DFT results

HSE06 run on LiNbO3-type ZnTiO3 finished: calculated electronic band gap = 4.57 eV [observed: ZnTiO3 (R-3): band gap 3.1 eV]
r2SCAN run on Th4PdAu [I422] finished: calculated electronic band gap = 0.00 eV
HSE06 run on Zr25O30SeS19 [I4] finished: calculated electronic band gap = 1.85 eV
HSE06 run on TaNbO5 [C2, #5] finished: calculated electronic band gap = 4.32 eV